{"formula": "Ti4Hf2CN3", "sg": "C2", "xc": "DFT (PBEsol)", "longitudinal sound velocity v_l (polycrystalline) [km/s]": 6.981, "v_t (polycrystal) [km/s]": 4.196, "Debye temperature from elastic constants [K]": 598.6}
{"formula": "Zr4InScN6", "sg": "C2/m", "xc": "DFT (PBEsol)", "longitudinal sound velocity v_l (polycrystalline) [km/s]": 7.737, "v_t (polycrystal) [km/s]": 4.453, "Debye temperature from elastic constants [K]": 645.8}